With HSE06, we obtain for the (100) surface of FeIr2 [C2/m] (18.6 Å film) (remark: not the ground state; doubtful: it includes the strain energy of another functional's geometry) a surface energy of 2.72 J/m².

With HSE06, we obtain for a Sb-for-vanadium substitution in VTiO4 [Pca21, no. 29] (1 in 8) (remark: doubtful: the cells may differ in a second way, such as a distortion that only some of them made, so their differences needn't come from the stated change) a lattice constant a of 5.138 Å, a lattice constant b of 5.413 Å, a lattice constant c of 9.141 Å and a change in volume per atom of 1.909 %.

With PBEsol, we obtain for a Ni-for-Ta substitution in M-type gadolinium tantalate [C2/c, no. 15] (1 in 4) a net spin moment of the cell of 29 μB and a largest spin moment on one atom of 6.867 μB.

Calculations on the (1 0 0) facet of Cu3Rh [I4/mmm, no. 139] (5.5 Å film) with r²SCAN+SOC yield a calculated band gap of 0.00 eV.

With LDA, we obtain for Al substituting for In (4-fold site) in In5S8 [I-4m2] (1 in 10) a density of states within about 0.4 eV of the Fermi level of 0.627 states/eV per atom.

Calculations on PdCo2Sc3 [P4/mmm, no. 123] with PBEsol yield a net magnetic moment of 0.08 μB per atom.

With r²SCAN-L, we obtain for a neutral S-site vacancy (next to 6 Sr) in Bi2Sr3S4Te2 [R-3m, no. 166] (33-atom cell) a calculated widest gap near the Fermi level of 1.011 eV and a calculated gap between filled and empty levels of 0.000 eV.

With HSE06, we obtain for an Y-for-Sc substitution (next to 1 C, 1 N and 4 O) in Sc4CNO2 [I4/mmm, no. 139] (1 in 16) a density of states within about 0.4 eV of the Fermi level of 0.164 states/eV per atom.

With SevenNet-0 (machine-learned potential), we obtain for the (1 0 1) facet of Cu8CaAs4 [I4/m, no. 87] (10.7 Å film) a surface energy of 0.74 J/m².

With PBEsol, we obtain for a Co-for-Ni substitution (site 1 of 2) in Ni3Mg2O8 [C2/m, no. 12] (1 in 6) a net spin moment of the cell of 1 μB and a largest spin moment on one atom of 0.683 μB.

Calculations on a neutral Ag vacancy in BaSrAg2Sb2 [P-3m1] (24-atom cell, from the pure elements) with MS0 (remark: doubtful: it includes the strain energy of another functional's geometry) yield a formation energy of 0.75 eV.

With r²SCAN, we obtain for a neutral Se-on-S antisite (site 2 of 3) in a sheet of WNbS3Se (36-atom cell) a height between the outermost atoms of 3.438 Å, a mean outward shift of the defect site's first shell of neighbours of 0.015 Å and a largest shift of a host atom of 0.069 Å.

With PBEsol, we obtain for Pd substituting for Co in CoNiAs [F-43m] (1 in 8) a substitution energy of 0.15 eV.

Calculations on the (1 0 0) facet of ordered In0.8Ga0.2As0.2Sb0.8 [I-4m2, no. 119] (9.0 Å film) with HSE06 yield a calculated band gap of 1.14 eV.

Calculations on the (0001) facet of PdPt3 [P63/mmc, no. 194] (7.0 Å film) with r²SCAN yield a mean distance to the nearest neighbour of 2.734 Å, a distance between the film's outermost nuclei of 4.840 Å and a shortest distance between two atoms of 2.731 Å.

With r²SCAN+rVV10, we obtain for a Sb-for-Co substitution in cobalt metaborate (CoB2O4) [C2/c, no. 15] (25% Sb) (remark: not the ground state; doubtful) a calculated widest gap near the Fermi level of 1.165 eV.